Within DFT (r2SCAN), ordered Ge₀.₁₂₅Si₀.₈₇₅ [No. 215] is found to have a cell length a of 5.465 Å, a crystallographic density Dx of 2.740 g/cm3, an average distance from each atom to its closest neighbor of 2.362 Å, a smallest first-neighbour distance of silicon of 2.358 Å and a longest Si–neighbour distance in the first coordination sphere of 2.390 Å.
L12 ZnPt₃ [No. 221] was studied in MACE-MPA-0 (machine-learned potential) (remark: without LO-TO splitting), where its top zone-centre optical mode equals 174 cm-1.
Within PET-MAD-S 1.6 (machine-learned potential), LaAu₄Pd intermetallic [No. 216] is found to have a vL (polycrystal) of 3.241 km s⁻¹, a polycrystalline shear wave velocity of 1.328 km s⁻¹ and a Debye temperature ΘD from the average sound velocity of 164.8 K.
copper mercury lead telluride (Cu₂HgPbTe₄) [No. 121] was studied in r2SCAN+SOC (remark: doubtful: it includes the strain energy of another functional's geometry), where its formation energy per atom equals -0.16 eV/atom.
Rb₃K₃Hg₃Te₂Se [No. 44] (at 4 GPa) was studied in SevenNet-l3i5+D3(BJ) (machine-learned potential) (remark: doubtful: it relaxed to a cell whose proportions differ from the given one's by over 8%), where its volume per atom equals 30.5 Å^3/atom.
AsTeCl [No. 186] was studied in rev-vdW-DF2 (remark: doubtful), where its c lattice constant equals 12.22 Å.
Within DFT-LDA, MnNiPdSe6 [P312] (remark: not the ground state; doubtful: it includes the strain energy of another functional's geometry) is found to have a formation energy per atom of -0.30 eV/atom.
Sr₂AlO₃H [No. 107] ((110) plane strained biaxially by -3%) was studied in HISS+SOC, where its calculated VBM–CBM gap equals 6.08 eV.
Ba2HoSbO6 [Fm-3m] was studied in DFT (PBEsol) (remark: not the ground state; without LO-TO splitting), where its top zone-centre optical mode equals 745 cm-1.
Mg2Y2AgAu3 [I4mm] was studied in HSE12s, where its N(E) within ~0.2 eV of EF equals 0.483 states/eV per atom.
ordered Sr₀.₅Ca₀.₅AlSiO₄F [No. 5] ((010) plane strained biaxially by -2.25%) was studied in DFT (r2SCAN), where its strain energy Es equals 10.21 meV per atom and its mean in-plane normal stress in the tension-positive convention equals -6.789 GPa.
Sr₃SiCl₂ [No. 71] was studied in hybrid DFT (HSE06), where its volume per atom equals 31.8 Å^3/atom.